Simulation summary

The neutral Vac<sub>Ge</sub> defect in Zr<sub>3</sub>GeO<sub>8</sub> (No. 121) (Ge-rich) was studied in DFT-r2SCAN, where its ΔM<sub>tot</sub> equals 0.0 μ_B.